Calculated properties

compound & symmetry & method & formation energy [eV per atom] \\
\hline
tetragonal HfZrAg & I4mm & optPBE-vdW & -0.12 \\
tetragonal NaBe4As3 & P4/mmm & r2SCAN & -0.30 \\